| Compound | Symmetry | Case | Method | Result |
|---|---|---|---|---|
| cubic indium monoarsenide | F-43m, no. 216 | +1% uniaxial strain along [001] | PBE+D3(BJ)+SOC | energy relative to the unstrained structure 0.392 meV per atom; longitudinal stress in uniaxial tension (+) or compression (−) 0.445 GPa |
| Cs2O6IBr | Cm | - | revPBE+D3(BJ) | formation energy from the elements -0.98 eV/atom |
| Y2Sc4InN7 | Cm | -0.75% uniaxial strain along [100] | DFT-LDA | distance from Sc to its farthest first-shell neighbor 2.326 Å; mean strain normal to the load axis 0.185 % |
| hexagonal La2CoNi7Zn2 | P-6m2, no. 187 | +3% biaxial strain in the (0001) plane | DFT (PBEsol) | out-of-plane strain ε_⊥ for the (0001) orientation -2.097 % |